Calculated properties

Calculations on a surface Mo atom (bonded to 10 Mo, and to 2 C of the adsorbate; 0.1 Å above the adsorbate-free surface's top heavy atom) beside intact adsorbed C2H4 on bare Mo(110) slab (coverage 0.89 per nm²) with r2SCAN ΔSCF on r2SCAN+rVV10 geometries (remark: at best metastable, as a reacted form is lower) yield a Mo 3d5/2 BE (vs. EF, one-point calibration to experiment) of 227.82 eV, a Mo 3d5/2 CLS relative to the substrate component of -0.07 eV, an initial-state contribution to the Mo 3d5/2 core-level shift relative to the substrate peak of 0.02 eV and a screening component of the substrate-referenced molybdenum 3d5/2 binding-energy shift of -0.09 eV.